Simulation summary

[DFT-PBE] AgTaS3 (space group Cmcm), P substituting for S (4-fold site), 8.33% P: unit cell dimension a = 3.366 angstrom, b = 14.40 angstrom, length of lattice vector c = 7.749 angstrom, average of the 4 shortest interatomic distances from the doping site = 2.494 angstrom, ΔV_atom/V_atom = -0.568 %
[HSE06@PBE] Zn6S5Se (space group P3m1), neutral S vacancy (site 3 of 5), 36-atom cell: computed width of the largest electronic gap close to EF = 2.173 eV, computed ε(lowest unoccupied) − ε(highest occupied) = 2.173 eV
[MACE-MPA-0 (machine-learned potential)] Ni₂CuSn (space group Ama2) (remark: without LO-TO splitting): highest-frequency Γ mode without LO–TO splitting = 226 1/cm
[DFT (LDA)] Ge₅STe₄ (space group Cm), (010) facet, 4.1 Å film: computed bandgap energy = 0.5 eV
[DFT-PBEsol] RuPtO₄ (space group Cmmm), fluorine replacing oxygen (next to 1 Pt and 2 Ru), 1 in 16: substitutional energy = 0.0 eV
[DFT-PBE] SnGe2 (space group P3m1), neutral Ge-on-Sn antisite (site 2 of 2), 24-atom cell: average outward displacement of the defect's nearest neighbors = -0.116 angstrom, maximum host-atom displacement = 0.125 angstrom
[DFT-PBEsol] RuCuAl₂ (space group Cmme), (110) facet, 6.4 Å film: work function = 4.7 eV
[DFT-PBEsol] RuNiGe₄ (space group R3̄m): unit cell dimension a = 4.057 angstrom, length of lattice vector c = 20.12 angstrom
[PET-MAD-S 1.6+D3(BJ) (machine-learned potential)] ScInN₂ (space group R3m): volume per atom = 15 Å³/atom
[DFT-PBE] RuCuAl₄ (space group R3̄m), tin replacing aluminum (10-fold site), 1 in 16 (remark: doubtful: it includes the strain energy of another functional's geometry): substitutional energy = 0.8 eV
[DFT (LDA)] gallium(II) sulfide (space group R3̄m), neutral sulfur interstitial, 28-atom cell, S-rich (remark: doubtful: it includes the strain energy of another functional's geometry): formation enthalpy = 1.5 eV
[DFT-PBE] InAlO3 (space group C2/m): me* = 0.29 mₑ
[SCAN] lithium aluminum bromide (space group Cmmm), (100) facet, 16.8 Å film: electron affinity = 5.2 eV
[DFT (r2SCAN)] TiTaAl4 (space group Amm2), Ga substituting for Al (site 3 of 4), 1 in 24: density of electronic states g(E) within roughly 0.4 eV on either side of the Fermi level = 0.402 states/eV per atom
[PET-OMAD-S (machine-learned potential)] SrPdZnSi₂ (space group I4̄m2), indium replacing zinc, 1 in 5: substitutional energy = 0.4 eV
[DFT-PBEsol] Fe3Ge (space group Pm-3m): magnetic moment = 1.6 μB/atom; vs experimental value: saturation moment per atom 1.65 μB (cubic)